Calculated properties

According to MACE-MPA-0 (machine-learned potential), the potassium vanadium selenide KVSe2 (#15) (remark: doubtful: it relaxed to a cell whose proportions differ from the given one's by over 8%) has a formation energy of -0.94 eV per atom.
At the DFT-LDA level, GeIrRuSi (#99) (+0.5% biaxial strain in the (001) plane) shows a density of states within about 0.2 eV of the Fermi energy of 0.512 states/eV per atom and a Fermi velocity averaged over the Fermi surface of 4.610 10⁵ m/s.